Computed values

Ba$_2$Sr$_2$Ca$_3$ (P$\bar{1}$, No. 2) by GGA-PBEsol -> Debye temperature derived from elastic moduli 141.1 K
Mg$_6$CoNiAu$_4$ (I4/mmm, No. 139) by SevenNet-l3i5 (machine-learned potential) -> Debye temperature derived from elastic moduli 177.9 K
PtPd$_6$Ag$_2$ (C2/m, No. 12) by GGA-PBEsol -> Debye temperature derived from elastic moduli 285.8 K
K$_2$AgAuZrTe$_4$ (C222, No. 21) by HSE -> Debye temperature derived from elastic moduli 110.0 K
Co$_2$NiAgAl$_4$ (Cmmm, No. 65) by GGA-PBEsol -> Debye temperature derived from elastic moduli 479.6 K
NiCu$_2$Al (I$\bar{4}$m2, No. 119) by DFT-LDA -> Debye temperature derived from elastic moduli 435.8 K
Y4BSe3 (Cmmm) by GGA-PBEsol -> Debye temperature derived from elastic moduli 364.4 K
Ca2CuGe2 (C2/m) by GGA-PBEsol -> Debye temperature derived from elastic moduli 370.9 K
CaMg$_2$CdTe$_2$Se$_2$ (I4/mmm, No. 139) by GGA-PBEsol -> Debye temperature derived from elastic moduli 277.9 K
Cd$_3$Zn$_2$Te$_5$ (I$\bar{4}$m2, No. 119) by GGA-PBEsol -> Debye temperature derived from elastic moduli 181.3 K
Al$_4$PAsSb$_2$ (Cm, No. 8) by MACE-MPA-0 (machine-learned potential) -> Debye temperature derived from elastic moduli 323.2 K
YLuS2Te (C2) by r²SCAN -> Debye temperature derived from elastic moduli 239.2 K
Ti$_5$MoMn$_6$ (Immm, No. 71) by GGA-PBEsol -> Debye temperature derived from elastic moduli 500.9 K
Mg$_4$Au$_6$InHg (P2/m, No. 10) by PET-MAD-S 1.6 (machine-learned potential) -> Debye temperature derived from elastic moduli 161.1 K
Sc$_3$Hf (Pmmn, No. 59) by MACE-MPA-0 (machine-learned potential) -> Debye temperature derived from elastic moduli 328.2 K
RbNaCdTe$_2$ (Cccm, No. 66) by GGA-PBEsol -> Debye temperature derived from elastic moduli 122.2 K
Ag$_3$PTe$_2$S$_2$ (Pc, No. 7) by PET-OMat-S (machine-learned potential) -> Debye temperature derived from elastic moduli 161.9 K
Ti$_8$ZnSb$_2$ (C2/m, No. 12) by GGA-PBEsol -> Debye temperature derived from elastic moduli 317.1 K
LaInZnTe3 (P21/m) by HSE -> Debye temperature derived from elastic moduli 151.8 K
YSc2Hf3N6 (C2/m) by GGA-PBEsol -> Debye temperature derived from elastic moduli 622.0 K
HfVO4 (Pmc21) by PET-OMat-S (machine-learned potential) -> Debye temperature derived from elastic moduli 296.7 K
Pd$_5$Ag$_2$Au$_2$Sn$_3$ (Imm2, No. 44) by GGA-PBEsol -> Debye temperature derived from elastic moduli 192.4 K
Fe2Pt6Ni (Fmmm) by MACE-MPA-0 (machine-learned potential) -> Debye temperature derived from elastic moduli 302.6 K
HfZrN$_2$ (Pmmn, No. 59) by GGA-PBEsol -> Debye temperature derived from elastic moduli 583.0 K
Cd$_2$Si$_2$Sb$_3$As (C2, No. 5) by HSE -> Debye temperature derived from elastic moduli 254.1 K
WRhPtNi (I$\bar{4}$m2, No. 119) by GGA-PBEsol -> Debye temperature derived from elastic moduli 407.2 K
FrLiHgSe2 (I-4m2) by GGA-PBEsol -> Debye temperature derived from elastic moduli 159.7 K
IrCu (P4/nmm, No. 129) by GGA-PBEsol -> Debye temperature derived from elastic moduli 377.2 K
LiRhS$_2$ (P$\bar{3}$m1, No. 164) by GGA-PBEsol -> Debye temperature derived from elastic moduli 393.4 K
NaGaSe$_2$ (I$\bar{4}$2d, No. 122) by r²SCAN -> Debye temperature derived from elastic moduli 169.1 K
CsMgTlTe2 (C2/m) by r²SCAN -> Debye temperature derived from elastic moduli 115.6 K
RhIr$_3$ (Fmmm, No. 69) by r²SCAN -> Debye temperature derived from elastic moduli 458.4 K